Within r²SCAN, the Zn_Ga defect (site 2 of 2) in ordered Ga₀.₄Al₀.₆As (Cm) (1/6 substitution) (remark: doubtful) is found to have an energy of substitution of 0.89 eV. Within BLYP, the V_Ge[0] defect (5-fold site) in TiLaGe₂ (Cmcm) (32-atom host supercell) is found to have an average DOS within approximately ±0.4 eV of the Fermi level of 0.781 states/eV per atom. Within PBE+D3(BJ), a neutral In vacancy (site 1 of 5) in In5GaAs5Sb (P3m1) (48-atom cell, from the pure elements) (remark: doubtful: it includes the strain energy of another functional's geometry) is found to have a defect formation energy of 2.19 eV. Within PBE0@PBE, the rock-salt AlN(001) surface (8.1 Å thick layer) is found to have a conduction band minimum below the vacuum level of 0.92 eV. In the lab, AlN (phase not stated) shows an electron affinity of 1.9 eV (clean surface, approximate).